Simulation summary

compound  symmetry  system  theory  distance between Ir and its nearest neighbor Se in the -1 charge state [Å]  off-center displacement of Ir (charge state -1) [Å]
MgZn7Se8  F-43m  Ir on Zn's site, an ordered alloy, on the 4b site with 4 Se neighbours at a mean 2.47 Å  DD-RSH-CAM  2.45  0.27